Computed values

1. hydroxylated monoclinic HfO2(-111) surface (2.3 terminal OH/nm², 2.3 bridging OH/nm²), surface Hf atom (bonded to 6 O, and to O of the adsorbate; 1.8 Å below the adsorbate-free surface's top heavy atom; one of 2 alike) beside the adsorbed product of the step OH* + CF3COOH → O2CCF3* + H2O, coverage 0.76 per nm²: HSE06 ΔSCF on r2SCAN+rVV10 geometries (remark: its lab check passed, but had no case like this; its calibration, in a metal, may not carry over; the product may have lower forms; less sure for a transition metal in a compound) Hf 4f7/2 BE (vs. E_vac of the adsorbate-free surface, one-point calibration to experiment) 21.45 eV